formula, space group, case, functional, remark, result
Y2SnTe4, "C2/m, monoclinic", conduction-band electrons, HSE06 + spin-orbit coupling, -, Seebeck coefficient at 600 K (doping 1e+18 per cm³) -590 μV/K; Seebeck coefficient at 600 K (doping 1e+19 per cm³) -394 μV/K; Seebeck coefficient at 600 K (doping 1e+20 per cm³) -207 μV/K; Seebeck coefficient at 600 K (doping 1e+21 per cm³) -57 μV/K
B2 TiRu, -, conduction-band electrons, r2SCAN + spin-orbit coupling, "The undoped crystal's own electrons and holes change the coefficient by 10 μV/K or more up to 10²¹ per cm³ at 300 K, up to 10²¹ at 600 K and up to 10²¹ at 900 K, and the second set's often at heavier doping and lower temperature too. Those values, of which some even have their sign reversed, hang on the overlap, and on giving electrons and holes the same relaxation time. HSE06 gives these bands no gap", Seebeck coefficient at 600 K (doping 1e+18 per cm³) 7 μV/K; Seebeck coefficient at 600 K (doping 1e+19 per cm³) 7 μV/K; Seebeck coefficient at 600 K (doping 1e+20 per cm³) 6 μV/K; Seebeck coefficient at 600 K (doping 1e+21 per cm³) 6 μV/K
In3AsSe3, "Cm, monoclinic", conduction-band electrons, r2SCAN + spin-orbit coupling, "The undoped crystal's own electrons and holes change the coefficient by 10 μV/K or more up to 10¹⁸ per cm³ at 600 K and up to 10¹⁸ at 900 K, and the second set's often at heavier doping and lower temperature too. Those values hang on the gap, and on giving electrons and holes the same relaxation time. r2SCAN usually makes a gap too narrow. HSE06 gives these bands a gap of 0.91 eV", Seebeck coefficient at 600 K (doping 1e+18 per cm³) -289 μV/K; Seebeck coefficient at 600 K (doping 1e+19 per cm³) -134 μV/K; Seebeck coefficient at 600 K (doping 1e+20 per cm³) -45 μV/K
RhV3O9, "C2/c, monoclinic", mobile holes (h⁺), r2SCAN + spin-orbit coupling, "The undoped crystal's own electrons and holes change the coefficient by 10 μV/K or more up to 10¹⁹ per cm³ at 900 K, and the second set's often at heavier doping and lower temperature too. Those values, of which some even have their sign reversed, hang on the gap, and on giving electrons and holes the same relaxation time. r2SCAN usually makes a gap too narrow. HSE06 gives these bands a gap of 2.19 eV", Seebeck coefficient at 600 K (doping 1e+18 per cm³) 737 μV/K; Seebeck coefficient at 600 K (doping 1e+19 per cm³) 548 μV/K; Seebeck coefficient at 600 K (doping 1e+20 per cm³) 349 μV/K; Seebeck coefficient at 600 K (doping 1e+21 per cm³) 146 μV/K
Mg2WO5, "Cmcm, orthorhombic", mobile holes (h⁺), HSE06 + spin-orbit coupling, -, Seebeck coefficient at 600 K (doping 1e+18 per cm³) 696 μV/K; Seebeck coefficient at 600 K (doping 1e+19 per cm³) 498 μV/K; Seebeck coefficient at 600 K (doping 1e+20 per cm³) 304 μV/K; Seebeck coefficient at 600 K (doping 1e+21 per cm³) 137 μV/K
LiB2N2H11, P21/c, electrons, HSE06 + spin-orbit coupling, -, Seebeck coefficient at 600 K (doping 1e+18 per cm³) -707 μV/K; Seebeck coefficient at 600 K (doping 1e+19 per cm³) -509 μV/K; Seebeck coefficient at 600 K (doping 1e+20 per cm³) -313 μV/K; Seebeck coefficient at 600 K (doping 1e+21 per cm³) -128 μV/K
CaInF5, "C2/c, monoclinic", conduction-band electrons, r2SCAN + spin-orbit coupling, -, Seebeck coefficient at 600 K (doping 1e+18 per cm³) -528 μV/K; Seebeck coefficient at 600 K (doping 1e+19 per cm³) -331 μV/K; Seebeck coefficient at 600 K (doping 1e+20 per cm³) -150 μV/K; Seebeck coefficient at 600 K (doping 1e+21 per cm³) -42 μV/K
MgIn2SnO6, "R3, rhombohedral", mobile holes (h⁺), HSE06 + spin-orbit coupling, -, Seebeck coefficient at 600 K (doping 1e+18 per cm³) 823 μV/K; Seebeck coefficient at 600 K (doping 1e+19 per cm³) 625 μV/K; Seebeck coefficient at 600 K (doping 1e+20 per cm³) 427 μV/K; Seebeck coefficient at 600 K (doping 1e+21 per cm³) 231 μV/K
BaAu2SiSe3S, "P1, triclinic", conduction-band electrons, r2SCAN + spin-orbit coupling, -, Seebeck coefficient at 600 K (doping 1e+18 per cm³) -432 μV/K; Seebeck coefficient at 600 K (doping 1e+19 per cm³) -240 μV/K; Seebeck coefficient at 600 K (doping 1e+20 per cm³) -97 μV/K
Sr2FeH6, "Fm-3m, cubic", mobile holes (h⁺), HSE06 + spin-orbit coupling, "The holes are so heavy that they may hop rather than move in bands, which the calculation assumes", Seebeck coefficient at 600 K (doping 1e+18 per cm³) 961 μV/K; Seebeck coefficient at 600 K (doping 1e+19 per cm³) 763 μV/K; Seebeck coefficient at 600 K (doping 1e+20 per cm³) 565 μV/K; Seebeck coefficient at 600 K (doping 1e+21 per cm³) 368 μV/K
Li2UO4, "Pnma, orthorhombic", conduction-band electrons, r2SCAN + spin-orbit coupling, "The electrons are so heavy that they may hop rather than move in bands, which the calculation assumes", Seebeck coefficient at 600 K (doping 1e+18 per cm³) -849 μV/K; Seebeck coefficient at 600 K (doping 1e+19 per cm³) -651 μV/K; Seebeck coefficient at 600 K (doping 1e+20 per cm³) -452 μV/K; Seebeck coefficient at 600 K (doping 1e+21 per cm³) -251 μV/K
Bi3NbO7, "C2221, orthorhombic", conduction-band electrons, HSE06 + spin-orbit coupling, -, Seebeck coefficient at 600 K (doping 1e+18 per cm³) -636 μV/K; Seebeck coefficient at 600 K (doping 1e+19 per cm³) -440 μV/K; Seebeck coefficient at 600 K (doping 1e+20 per cm³) -258 μV/K; Seebeck coefficient at 600 K (doping 1e+21 per cm³) -115 μV/K
MgInF5, "C2/c, monoclinic", mobile holes (h⁺), HSE06 + spin-orbit coupling, "The holes are so heavy that they may hop rather than move in bands, which the calculation assumes", Seebeck coefficient at 600 K (doping 1e+18 per cm³) 848 μV/K; Seebeck coefficient at 600 K (doping 1e+19 per cm³) 650 μV/K; Seebeck coefficient at 600 K (doping 1e+20 per cm³) 452 μV/K; Seebeck coefficient at 600 K (doping 1e+21 per cm³) 256 μV/K
ordered Hf0.5Zr0.5O2, "P21, monoclinic", conduction-band electrons, HSE06 + spin-orbit coupling, -, Seebeck coefficient at 600 K (doping 1e+18 per cm³) -803 μV/K; Seebeck coefficient at 600 K (doping 1e+19 per cm³) -605 μV/K; Seebeck coefficient at 600 K (doping 1e+20 per cm³) -407 μV/K; Seebeck coefficient at 600 K (doping 1e+21 per cm³) -215 μV/K
Cd2Sn2AsP3, "C2, monoclinic", mobile holes (h⁺), r2SCAN + spin-orbit coupling, "The undoped crystal's own electrons and holes change the coefficient by 10 μV/K or more up to 10¹⁸ per cm³ at 900 K, and the second set's often at heavier doping and lower temperature too. Those values hang on the gap, and on giving electrons and holes the same relaxation time. r2SCAN usually makes a gap too narrow. HSE06 gives these bands a gap of 0.99 eV", Seebeck coefficient at 600 K (doping 1e+18 per cm³) 581 μV/K; Seebeck coefficient at 600 K (doping 1e+19 per cm³) 391 μV/K; Seebeck coefficient at 600 K (doping 1e+20 per cm³) 218 μV/K; Seebeck coefficient at 600 K (doping 1e+21 per cm³) 90 μV/K
La2AuAs2O, "C2/m, monoclinic", conduction-band electrons, HSE06 + spin-orbit coupling, -, Seebeck coefficient at 600 K (doping 1e+18 per cm³) -104 μV/K; Seebeck coefficient at 600 K (doping 1e+19 per cm³) -305 μV/K; Seebeck coefficient at 600 K (doping 1e+20 per cm³) -189 μV/K; Seebeck coefficient at 600 K (doping 1e+21 per cm³) -62 μV/K